{"compound": "α-cristobalite silica", "space_group": "P4_12_12, No. 92", "method": "WC", "remark": "doubtful: it includes the strain energy of another functional's geometry", "structural energy difference relative to the P6222 form [meV/atom]": -17.40}
{"compound": "germanium dioxide", "space_group": "I4_1/amd, No. 141", "method": "PBE+D3(BJ)", "structural energy difference relative to the P6222 form [meV/atom]": -65.69}